Calculated properties

Calculations on an O vacancy near the interface of SiO2 on Si(001) (5.9 Å into the amorphous SiO2 from interface 1, total charge 0, reaction: Si-Si + HF → Si-F + H-Si) with HISS (remark: one path at one site in one model; not checked against measurements) yield a forward barrier of 0.86 eV, a reverse barrier of 2.93 eV and a reaction energy (final less initial state) of -2.07 eV.
Calculations on an Ir-for-Al substitution (IrAl) in alpha-Al2O3 with DD-RSH-CAM (remark: this charge state isn't settled) yield a distance from the Ir atom to its nearest neighbour, O (charge +3) of 1.84 Å, a displacement of the Ir atom from the lattice site (charge +3) of 0.08 Å, a distance from the Ir atom to its nearest neighbour, O (charge +2) of 1.86 Å, a displacement of the Ir atom from the lattice site (charge +2) of 0.08 Å, a distance from the Ir atom to its nearest neighbour, O (charge +1) of 1.96 Å and a displacement of the Ir atom from the lattice site (charge +1) of 0.07 Å.
Calculations on the dissociation of adsorbed CH2CO into adsorbed CH2C and O on Ru(10-15) with optB88-vdW//rev-vdW-DF2 (remark: the same calculation in rev-vdW-DF2 missed its lab check) yield an activation barrier from the adsorbed reactant of 0.43 eV and an energy of the transition state relative to the gas-phase reactant of -1.85 eV.
With HISS, we obtain for a C dangling bond (backed by three C, a C on a Si site of the top layer) with added H near the interface of SiO2 on the polar faces of 4H-SiC (model 4) (depth 1.1 Å in the 4H-SiC, SiO2 on Si-face (0001), interface 1) (remark: one site in one model; shallow levels aren't counted; a lower structure may be missing) a stable charge across the gap of 4H-SiC of 0.00 e.
With transition-state theory on optB88-vdW//r2SCAN+rVV10, we obtain for (cyclopentadienyl)tris(dimethylamido)hafnium adsorbed on a full inhibitor layer of trichloro(propyl)silane (bound by Si(nPr)Cl3 → SiC3H7* + 3 Cl*; 1.3 per nm²) on clean tungsten (110) surface (1.48 nm² surface unit cell) (remark: not checked against measurements; the inhibitors move aside, over an unknown barrier; with estimated vibrations) a log10 of the rate constant of molecular desorption in s⁻¹ (150 °C) of 9.5 and a log10 of the rate constant of molecular desorption in s⁻¹ (250 °C) of 12.3.
Calculations on CH2CHCH on the silicon-terminated IrSi(011) surface, Miller index referred to axes b < a < c with rev-vdW-DF2 yield a shortest bond from adsorbate C to surface Si of 1.86 Å, a shortest bond from adsorbate C to surface Ir of 2.26 Å, a C-H bond length within the adsorbate of 1.10 Å and a longest C-C bond length within the adsorbate of 1.51 Å.
With DD-RSH-CAM, we obtain for an Er-for-Si substitution (ErSi) in beta-SiC (remark: this method missed its lab check; 4f levels left out) a transition level above valence band (+1/0) of 0.51 eV, a transition level below conduction band (+1/0) of 1.93 eV, a transition level above valence band (0/-1) of 1.08 eV and a transition level below conduction band (0/-1) of 1.37 eV. Experimentally, SiC (4H, P63mc) has a defect level above the valence band of 0.75 eV (for Er, donor, DLTS).
With HSE06, we obtain for interstitial H near the interface of Si3N4 on Si(001) (0.3 Å into the Si from interface 2, bonded to 1 N at charge +1, bonded to 1 Si at charge -1) (remark: one site in one model; a metastable level; the H stays a proton, with its electrons on the stack's own atoms; this method missed its lab check; includes rebonding) a mass-weighted displacement ΔQ between the charge states (0/-1) of 9.8 amu^½ Å.
Calculations on a single He atom on freestanding graphene with a pore formed by removing one C₆ ring and replacing the 6 edge atoms with O (at the maximum of the minimum-energy path through the sheet) with r2SCAN+rVV10 yield a harmonic wavenumber of the guest with the sheet held still (highest mode) of 149 cm-1 and a harmonic wavenumber of the guest with the sheet held still (2nd highest mode) of 115 cm-1.
Calculations on a Si atom (bonded to 2 N at 1.75 to 1.82 Å and 2 Si at 2.30 to 2.47 Å; 0.8 Å from the defect's centre; 3.9 Å into the amorphous Si3N4 from the interface at the Ga face (0001) of GaN) at an N vacancy (charge -1; 3.7 Å into the amorphous Si3N4 from the interface at the Ga face (0001) of GaN) in a stack of Si3N4/GaN stack with interfaces on the polar GaN faces with r2SCAN ΔSCF on HSE06 geometries (remark: atoms' shifts narrowly missed their lab check; one small model of the interface; includes a wider rearrangement of the stack; atoms move off their sites; the frozen core made Si's shifts 12% too large in test molecules) yield a core-level Si 2p binding-energy shift (relative to the same atom without the defect) of -2.02 eV.
With LAK on r2SCAN geometries, we obtain for a Zn atom (bonded to 4 O; 3.77 Å from the defect) at interstitial H (charge +1; as a hydroxyl; nearest metals Ga at 2.3 Å, Ga at 2.7 Å, Zn at 2.7 Å, In at 2.8 Å and Zn at 3.0 Å) in a-InGaZnO4 (cooling rate 270 K/ps) (remark: such values missed their lab check; a learned potential made the glass) a quadrupole coupling C_Q of ⁶⁷Zn of -26.0 MHz.
Calculations on W in an interstitial position (W_{i}) in c-Si (total magnetic moment 1 μB for q = +1 and 0 μB for q = 0) with HISS yield a mass-weighted displacement ΔQ between the charge states (+1/0) of 1.12 amu^½ Å and a largest displacement of an atom between the charge states (+1/0) of 0.08 Å.
Calculations on Ta(CH3)3Cl2* → Ta(CH2)(CH3)2Cl2* + H* on the Si-terminated TaSi2(10-12) surface with RPBE//rev-vdW-DF2 (remark: the barrier may be too low, as DFT didn't follow the whole path; the reactant is unbound in this method, so this means little) yield an activation barrier from the adsorbed reactant of 0.55 eV.
Calculations on the reaction AlCl* → Al* + Cl* on Ir(111) with r2SCAN+rVV10//rev-vdW-DF2 (remark: the same calculation in rev-vdW-DF2 missed its lab check) yield an activation barrier from the adsorbed reactant of 1.35 eV and an energy of the transition state relative to the gas-phase reactant of -2.84 eV.
With rev-vdW-DF2//r2SCAN+rVV10, we obtain for the etch step *NiCl + *Cl → NiCl2(g) (the Ni is an adatom, and takes Cl from the terrace) on NiAl(110) with 1.1 Cl per nm² on its terrace (0.92 nm² cell) (remark: not checked against measurements; a structure isn't fully relaxed; the open-shell product is less sure) a desorption energy of the gaseous product of 2.96 eV.
Calculations on P42/nmc HfO2 containing 4.69% uncompensated V_O per O site (no external stress, supercell composition Hf32O61) with HSE06 (remark: not checked against measurements) yield a shortest edge of the pseudocubic cell of 5.048 Å, a middle edge of the pseudocubic cell of 5.050 Å and a longest edge of the pseudocubic cell of 5.178 Å.